First-principles data

Calculations on trinickel nitride in P6<sub>3</sub>22, hexagonal with r2SCAN yield an orientation-averaged linear expansion coefficient α(300 K) of 9.7 ppm/K, a mean CLTE, 300 K to 1000 K of 11.1 ppm/K, a full-QHA average linear expansion coefficient α at 300 K of 10.3 ppm/K, an electronic part of the thermal expansion of 0.2 ppm/K, an average Gruneisen parameter at 300 K of 1.70 and a (∂P/∂T)_V at 300 K of 6.2 MPa/K. Experiment gives Ni3N (hexagonal, P6322) a linear thermal expansion coefficient of 13 10⁻⁶/K.